Compound, Space group, System, Theory, Result, experimental value
Pd2Zn5, C2/c, -, r2SCAN meta-GGA, mean atomic volume 14 Å3/atom, -
hcp Zn, P63/mmc, (0001) surface, r2SCAN+rVV10, surface energy per unit area 0.6 J/m^2, "surface energy 0.575 J/m² (hcp, single crystal, (0001) face, cleavage)"